{"compound": "Mg2SiSe6S", "space_group": "R3", "method": "PBE+D3(BJ)", "lowest zone-center optical phonon frequency (negative if imaginary) [cm^-1]": 35.38}
{"compound": "Ge₂BiSbTe₅", "space_group": "Cm", "method": "SevenNet-l3i5 (machine-learned potential)", "lowest zone-center optical phonon frequency (negative if imaginary) [cm^-1]": -68.43}
{"compound": "CoPtNi", "space_group": "P2/m", "method": "EAM (force field)", "lowest zone-center optical phonon frequency (negative if imaginary) [cm^-1]": 55.11}
{"compound": "IrPtSi2", "space_group": "P21/m", "method": "MACE-MPA-0 (machine-learned potential)", "lowest zone-center optical phonon frequency (negative if imaginary) [cm^-1]": 54.13}
{"compound": "HgZn2Se3", "space_group": "Imm2", "method": "PET-OMAD-S (machine-learned potential)", "lowest zone-center optical phonon frequency (negative if imaginary) [cm^-1]": 33.71}
{"compound": "TaNb3N4", "space_group": "Imm2", "method": "PET-MAD-S 1.6 (machine-learned potential)", "lowest zone-center optical phonon frequency (negative if imaginary) [cm^-1]": 144.0}
{"compound": "Bi₂Sb₄Se₆Te₃", "space_group": "C2/m", "method": "LDA", "lowest zone-center optical phonon frequency (negative if imaginary) [cm^-1]": 42.93}
{"compound": "FePdNi₂", "space_group": "I4/mmm", "method": "MACE-MPA-0 (machine-learned potential)", "lowest zone-center optical phonon frequency (negative if imaginary) [cm^-1]": 160.1}